Calculated properties

| compound | space group | case | theory | result |
|---|---|---|---|---|
| Chevrel-phase YMo₆S₈ | - | - | r²SCAN | density ρ 5.60 g cm⁻³; energy relative to competing phases -29 meV atom⁻¹; cohesive energy Ec 5.17 eV atom⁻¹; DOS at EF 0.37 per eV per atom |
| AgAsO3 | Pn-3 | no spin | r²SCAN | density ρ 6.74 g cm⁻³; cohesive energy Ec 3.75 eV atom⁻¹; DOS at EF 0.04 per eV per atom |
| (H₃O)PbFe₅(HSO₄)₆(SO₄)₆ | P1 | - | r²SCAN+U+rVV10 | density ρ 2.95 g cm⁻³ |
| MgCr₃N₄ | Pm3̄m | - | r²SCAN | density ρ 5.50 g cm⁻³; energy relative to competing phases 74 meV atom⁻¹; cohesive energy Ec 4.71 eV atom⁻¹; DOS at EF 0.33 per eV per atom |
| Pd7Se | Fm-3m | - | HSE | density ρ 11.22 g cm⁻³; energy relative to competing phases 142 meV atom⁻¹ |
| PtAlTe | P21/c | - | r²SCAN+rVV10 | density ρ 9.31 g cm⁻³; energy relative to competing phases 108 meV atom⁻¹; cohesive energy Ec 4.76 eV atom⁻¹ |
| Li₂SnBr₆ | P4₂/mnm | - | r²SCAN | density ρ 4.12 g cm⁻³; cohesive energy Ec 2.76 eV atom⁻¹ |
| CuMg₂ScTe₄ | I4̄ | - | r²SCAN+rVV10 | density ρ 4.37 g cm⁻³; energy relative to competing phases 118 meV atom⁻¹; cohesive energy Ec 3.61 eV atom⁻¹ |
| YMgF₅ | C2/c | - | GGA-PBEsol | density ρ 3.52 g cm⁻³ |
| KIr4GaAl2Ge | P4/nmm | - | r²SCAN+rVV10 | density ρ 11.04 g cm⁻³; cohesive energy Ec 5.73 eV atom⁻¹; DOS at EF 0.238 per eV per atom |
| K₂La₂Se₃ | R3̄m | - | rev-vdW-DF2 | density ρ 3.97 g cm⁻³; energy relative to competing phases 31 meV atom⁻¹; DOS at EF 0.41 per eV per atom |
| ZnPt₂O₆ | P4₂/mnm | - | r²SCAN | density ρ 9.48 g cm⁻³; cohesive energy Ec 4.06 eV atom⁻¹; DOS at EF 0.222 per eV per atom |
| PbGe₇O₁₆ | P1 | nonmagnetic calculation | HSE | density ρ 4.13 g cm⁻³ |
| Mn₆Sn₂C | Fm3̄m | - | r²SCAN | density ρ 7.21 g cm⁻³; energy relative to competing phases -5 meV atom⁻¹; cohesive energy Ec 3.81 eV atom⁻¹; DOS at EF 0.29 per eV per atom |
| SrCa8Cu7F32 | Pmmm | - | r²SCAN+U | density ρ 3.94 g cm⁻³; energy relative to competing phases 27 meV atom⁻¹ |
| trilithium vanadate (Li₃VO₄) | P4̄3m | - | r²SCAN+U | density ρ 2.70 g cm⁻³; energy relative to competing phases 25 meV atom⁻¹ |